| formula | case | functional | remark | result |
|---|---|---|---|---|
| Si(111), with one H on each top Si atom | etch step (*Si)GeI3 + H2O(g) → *SiH + GeI3(OH)(g) (H2O breaking the last Ge-Si back bond), 1.15 nm² cell | HSE06-D3(BJ)//r2SCAN+rVV10 with a ωB97M-V cluster correction | not checked against measurements | adsorption energy before reaction (negative if bound) -0.22 eV; reaction energy (from the separated reactants to the separated products) 0.76 eV; reaction energy (from the separated reactants to the adsorbed products, before desorption) 0.22 eV; desorption energy of the gaseous product 0.54 eV |
| hydrogen-terminated germanium (111) with one Ge-H bond per top-layer atom | etch step (*Ge)GeCl3 + HCl(g) → *GeH + GeCl4(g) (HCl breaking the last Ge-Ge back bond), 1.25 nm² surface cell | HSE06-D3(BJ)//r2SCAN+rVV10 with a ωB97M-V cluster correction | not checked against measurements | adsorption energy before reaction (negative if bound) -0.24 eV; reaction energy (from the separated reactants to the separated products) 0.53 eV; reaction energy (from the separated reactants to the adsorbed products, before desorption) 0.25 eV; desorption energy of the gaseous product 0.28 eV |
| clean AlAs(110) | reaction AsH2C(CH3)3(g) → AsH2* + C(CH3)3* (dissociative adsorption; AsH2 goes to the As atom and C(CH3)3 to the Al atom) at two bonded surface atoms (bare Al and bare As), 1.36 nm² cell | rev-vdW-DF2//r2SCAN+rVV10 | not checked against measurements | adsorption energy before reaction (negative if bound) -1.00 eV; reaction energy (from the separated reactants to the product) -0.81 eV |
| β-Si₃N₄(0001) with OH and NH coverages of 6.0 and 6.0 nm⁻² | etch step (*N)Si(OH)3 + H2O(g) → *NH + Si(OH)4(g) (H2O breaking the last Si-N back bond; once the site has reacted with 2 H2O), 1.50 nm² surface cell | rev-vdW-DF2//r2SCAN+rVV10 | not checked against measurements; the reference surface relaxed to a lower form; the surface is metastable, as it has a lower form | adsorption energy before reaction (negative if bound) -0.62 eV; reaction energy (from the separated reactants to the separated products) -0.02 eV; reaction energy (from the separated reactants to the adsorbed products, before desorption) -1.10 eV; desorption energy of the gaseous product 1.07 eV |
| α-cristobalite SiO₂(101) surface with a coverage of 4.9 Cl/nm² | etch step (*O)SiCl3 + HF(g) → *OH + SiCl3F(g) (HF breaking the last Si-O back bond; once the site has reacted with 2 HCl), 1.63 nm² surface cell | rev-vdW-DF2//r2SCAN+rVV10 | not checked against measurements | adsorption energy before reaction (negative if bound) -0.26 eV; reaction energy (from the separated reactants to the separated products) -0.07 eV; reaction energy (from the separated reactants to the separated products, at the best site found) -0.10 eV; reaction energy (from the separated reactants to the adsorbed products, before desorption) -0.38 eV; desorption energy of the gaseous product 0.31 eV |
| otherwise bare β2(2×4)-reconstructed InAs(001) surface | reaction H2(g) + CH3* → H* + CH4(g) (exchange with a surface group; the molecule's H atom bonds to the surface group's C atom, and the rest of the molecule stays on the surface) at a surface In atom at the trench's edge, H bonded to a neighbouring As, A = 2.96 nm² per cell | r2SCAN+rVV10 | not checked against measurements | adsorption energy before reaction (negative if bound) -0.09 eV; reaction energy (from the separated reactants to the separated products) 0.06 eV; reaction energy (from the separated reactants to the separated products, at the best site found) -0.37 eV; reaction energy (from the separated reactants to the adsorbed products, before desorption) -0.20 eV; desorption energy of the gaseous product 0.25 eV |
| otherwise H-covered 4H-SiC(11-20) | reaction SiCl3CH3(g) → SiCl2CH3* + Cl* (dissociative adsorption; SiCl2CH3 goes to the C atom and Cl to the Si atom) at two bonded surface atoms (bare Si and bare C), 1.07 nm² cell | HSE06-D3(BJ)//r2SCAN+rVV10 with a ωB97M-V cluster correction | not checked against measurements | adsorption energy before reaction (negative if bound) -0.77 eV; reaction energy (from the separated reactants to the product) -1.71 eV |
| otherwise H-covered Ge(001)-2×1 | reaction Ge2H6(g) → GeH3* + GeH3* (dissociative adsorption; GeH3 goes to the Ge atom and GeH3 to the P atom) at the two atoms of one dimer (bare Ge and bare P), 2.56 nm² cell | rev-vdW-DF2//r2SCAN+rVV10 | not checked against measurements | adsorption energy before reaction (negative if bound) -0.31 eV; reaction energy (from the separated reactants to the product) -0.64 eV |